Na3AsSe3 [P213], -2.4% biaxial strain in the (001) plane; GGA-PBEsol; directionally averaged hole effective mass (harmonic mean) 1.695 m₀; strain energy 4.293 meV per atom; mean in-plane stress (negative in compression) -1.044 GPa
B4Fe3Ni [Imm2], -1.2% biaxial strain in the (010) plane; GGA-PBEsol; a-axis lattice constant 2.877 Å; unit-cell parameter b 2.949 Å; lattice parameter c 14.49 Å; ρ_calc 7.281 g/cc; average nearest-neighbor distance 1.934 Å; minimum distance from Ni to its nearest neighbors 2.067 Å
Li2NiAlO4 [C2/m], +1.5% biaxial strain in the (001) plane; GGA-PBEsol; net spin moment 0.12 Bohr magnetons per atom
Al3C4HfTa [P-6m2]; SevenNet-l3i5 (machine-learned potential); atomic volume 11.5 Å^3/atom
zirconium germanate [Cmmm]; GGA-PBEsol; static dielectric constant 24.4
Ag2Hg [P-6m2]; r²SCAN (remark: doubtful: it includes the strain energy of another functional's geometry); E − E(P6/mmm) -22.85 meV per atom
Co2NiPtSi4 [Pm], +1.2% uniaxial strain along [010]; GFN1-xTB (tight binding) (remark: doubtful: it relaxed to a cell whose proportions differ from the given one's by over 8%); atomic volume 13.7 Å^3/atom
ordered Cd0.5Zn0.5Se [R3m]; GGA-PBEsol (remark: without LO-TO splitting); highest optical phonon frequency at Γ 211 cm^-1
CCr2NNb2 [P4mm], -3% uniaxial strain along [100]; GGA-PBEsol; atomic volume 10.9 Å^3/atom
CoNiPt6Si8 [Cm], +3% biaxial strain in the (001) plane; GGA-PBE; calculated VBM–CBM gap 0.00 eV
BrClLiNa [R3m], -1.5% uniaxial strain along [0001]; GGA-PBE; calculated VBM–CBM gap 4.57 eV
Co2Pd3Si10 [I4/mmm], +0.8% biaxial strain in the (001) plane; GGA-PBEsol; a-axis lattice constant 3.851 Å; lattice parameter c 29.09 Å; ρ_calc 5.528 g/cc; average nearest-neighbor distance 2.381 Å; minimum distance from Co to its nearest neighbors 2.294 Å; maximum distance from Co to its first-shell neighbors 2.344 Å
ordered Mg0.5Cd0.5Se [P3m1]; GGA-PBE (remark: doubtful); one-third of the trace of the high-frequency dielectric tensor 5.834; orientationally averaged refractive index in the long-wavelength limit 2.415
F2InLi [P4/mmm]; GGA-PBEsol; atomic volume 16.3 Å^3/atom
hexagonal cesium magnesium trichloride, -0.5% biaxial strain in the (0001) plane; GGA-PBE; atomic volume 29.8 Å^3/atom
Hf3Ru2 [P63/m]; GGA-PBE (remark: without LO-TO splitting); highest optical phonon frequency at Γ 362 cm^-1
LaPdSb2 [P4/nmm], on the lattice of LaAgSb2; GGA-PBEsol; average nearest-neighbor distance 2.940 Å; average nearest-neighbor distance at the 8-coordinate Pd site 2.888 Å
HfO6Pb2Ti [P4mm], +1% uniaxial strain along [001]; PBE0; calculated VBM–CBM gap 4.24 eV
HfO6SnSr2 [P4/mbm]; GGA-PBE; static dielectric constant 26.5
ordered CdSe0.5Te0.5 [C2]; PBE+D3; formation energy -0.46 eV atom⁻¹
ReS3TeW [P3m1]; vdW-DF2; net spin moment 0.00 Bohr magnetons per atom
Co2F6Rb [Imma]; PBE+U; a-axis lattice constant 7.362 Å; unit-cell parameter b 7.398 Å; lattice parameter c 10.28 Å
MoSi2V [Pmmm]; PET-MAD-S 1.6 (machine-learned potential); formation energy -0.16 eV atom⁻¹
AlInN3Y [P3m1]; LDA (VWN); directionally averaged hole effective mass (harmonic mean) 0.714 m₀